First-principles data

Compound	Space group	System	Method	Result	measured
Pb2TiO6	P63/mmc	-	r²SCAN+rVV10	calculated smallest direct gap 1.34 eV	-
NaCl-type LiBr	-	-	DFT-HSE06	calculated smallest direct gap 6.21 eV	band gap = 7.6 eV (NaCl structure)
MnSi2O5	C2/c	-	r²SCAN+U	calculated smallest direct gap 4.40 eV	-
Ge3MoO6	P-1	-	r²SCAN+U	calculated smallest direct gap 1.64 eV	-
Cd3BeTe4	Pmn21	-	DFT-HSE06	calculated smallest direct gap 2.01 eV; volumetric mass density 5.64 g/cm3; energy above the convex hull of competing phases 21 meV/atom	-
orthorhombic TeF6	-	-	DFT-HSE06	calculated smallest direct gap 7.16 eV	-
SnTcO4	I41md	-	DFT-HSE06	calculated smallest direct gap 2.46 eV; volumetric mass density 6.75 g/cm3; energy above the convex hull of competing phases 18 meV/atom	-
inverse spinel MgAl2O4	P4122	no spin	DFT-HSE06	calculated smallest direct gap 7.09 eV; volumetric mass density 3.65 g/cm3	MgAl2O4 (Fd-3m): density = 3.578 g/cm³ (single crystal)
Sb2SiS5	C2/c	-	r²SCAN+rVV10	calculated smallest direct gap 1.84 eV	-
Mn3AgAsTe2	P4/nmm	-	DFT-HSE06	calculated smallest direct gap 1.76 eV; calculated E_g^SOC 1.44 eV	-
Sb2B3N3Te2S	P321	-	DFT-HSE06	calculated smallest direct gap 1.09 eV; calculated E_g^SOC 0.53 eV	-
BaCe2O2N2	R-3m	-	DFT-HSE06	calculated smallest direct gap 2.06 eV	-
Cd3BeCr8S16	P63mc	-	DFT-HSE06	calculated smallest direct gap 2.14 eV	-
Mg2TiCN4	Cm	-	r²SCAN+rVV10	calculated smallest direct gap 2.23 eV	-
VB2O4	Cc	-	r²SCAN+U	calculated smallest direct gap 1.89 eV	-
NiSnSb2S6	R3	-	r²SCAN+rVV10	calculated smallest direct gap 0.83 eV	-
BiMoO4	P-1	-	r²SCAN+rVV10	calculated smallest direct gap 1.11 eV	-
Sr9La6Al6Tc4O35	Immm	-	DFT-HSE06	calculated smallest direct gap 3.19 eV	-
BiPoONF2	Pmm2	-	DFT-HSE06	calculated smallest direct gap 1.73 eV	-
BaY2SnSe6	P-1	-	DFT-r2SCAN	calculated smallest direct gap 2.05 eV	-
LiAg2F6	C2/c	-	DFT-HSE06	calculated smallest direct gap 2.00 eV	-
LiMnAs	P4/nmm	-	DFT-HSE06	calculated smallest direct gap 1.92 eV	-
chalcopyrite LiGaTe2	-	-	r²SCANh	calculated smallest direct gap 2.73 eV; calculated E_g^SOC 2.34 eV; volumetric mass density 4.60 g/cm3; energy above the convex hull of competing phases -33 meV/atom	band gap = 2.31 eV (chalcopyrite), band gap = 2.41 eV (chalcopyrite, single crystal, 298 K)
CdTe	Pbam	-	HSE06+D3	calculated smallest direct gap 1.70 eV; calculated E_g^SOC 1.44 eV; volumetric mass density 6.05 g/cm3; energy above the convex hull of competing phases 31 meV/atom	CdTe (F-43m): band gap = 1.45 eV (298 K); CdTe (phase not stated): band gap = 1.44 eV (300 K, direct; zincblende and wurtzite not distinguished), density = 5.87 g/cm³ (4 K)